{"formula": "ScGe2SbSe5", "sg": "P3m1", "xc": "DFT (LDA)", "volume [Å³/atom]": 22.8}